[r2SCAN meta-GGA] orthorhombic VNb₅ in Cmmm, pressurized to 7.5 GPa: wavenumber of the lowest-lying optical phonon at the Brillouin zone centre (negative if imaginary) = 122.7 cm-1
[r2SCAN meta-GGA] cubic Ba₂CrSbO₆ in Fm3̄m: electron effective mass = 0.52 mₑ
[r2SCAN meta-GGA] monoclinic ordered BeZnTe₁.₅S₀.₅ in Pm: crystallographic density Dx = 5.061 g cm⁻³, nearest-neighbor distance averaged over all atoms = 2.362 angstrom, cell length a = 5.634 angstrom, lattice parameter b = 4.023 angstrom, unit cell dimension c = 8.159 angstrom, lattice parameter β (conventional cell) = 90.48 °
[BEEF-vdW] Cs2CaCd2Se4 in C2/m: E_f = -1.19 eV atom⁻¹
[HSE06 hybrid DFT] Sc2HfTe4 in Cmmm, +2% biaxial strain in the (001) plane: density of states within about 0.2 eV of the Fermi energy = 0.457 states/eV per atom, ΔE vs. the undeformed cell = 7.026 meV per atom, average of the two in-plane principal stresses (tension taken as positive) = 1.999 GPa
[r2SCAN+D3(BJ)] Zr3S5Se in Cm (remark: without LO-TO splitting): highest phonon wavenumber at q = 0 (without LO–TO splitting) = 333 cm-1
[r2SCAN meta-GGA] orthorhombic ordered Ga₀.₈Al₀.₂P₀.₈As₀.₂ in Imm2, under biaxial strain of -1.6% in the (010) plane: average volume per atom = 20.3 Å³/atom
[HSE06 hybrid DFT] orthorhombic K₃H₂F in Immm, pressurized to 4.5 GPa: average volume per atom = 18.1 Å³/atom